formula, symmetry, case, method, remark, result
alpha-quartz SiO2, P3221, "Te on O's site, net spin 1 μB at charge +3 and 2 μB at charge +2", DD-r²SCAN, it has rearranged away from the named sites; an unsure charge correction; one vibration describes it poorly; such values missed their lab check, dimensionless Huang–Rhys coupling constant S for the defect relaxing in charge state +3 from its charge +2 geometry 73; effective vibrational energy ħΩ of the charge +3 state along the +3/+2 configuration coordinate 25 meV; dimensionless Huang–Rhys coupling constant S for the defect relaxing in charge state +2 from its charge +3 geometry 170; effective vibrational energy ħΩ of the charge +2 state along the +3/+2 configuration coordinate 14 meV; emission FWHM at 0 K for electron capture in charge state +3 0.67 eV
β-silicon nitride, -, "substitutional Zn on the Si site, total magnetic moment 1 μB for q = +1 and 2 μB for q = 0", DD-r²SCAN, the spin is unsure; a lower electronic state was found; one vibration describes it poorly; from an extrapolated curve; such values missed their lab check, dimensionless Huang–Rhys coupling constant S for the defect relaxing in charge state +1 from its charge 0 geometry 15
monoclinic hafnia, -, "N in an interstitial position, total magnetic moment 0 μB for q = -1 and 1 μB for q = -2", HSE06, one charge is never the lowest (negative U); one vibration describes it poorly; such values missed their lab check, dimensionless Huang–Rhys coupling constant S for the defect relaxing in charge state -1 from its charge -2 geometry 90; effective vibrational energy ħΩ of the charge -1 state along the -1/-2 configuration coordinate 32 meV; effective vibrational energy ħΩ of the charge -2 state along the -1/-2 configuration coordinate 30 meV